Calculated properties

r2SCAN+SOC run on La2Ir5B4 (space group Fmmm) finished: density of states within about 0.4 eV of the Fermi level = 0.257 states/eV per atom
PBEsol run on ε-cobalt monosilicide finished: volume = 10.5 Å³ per atom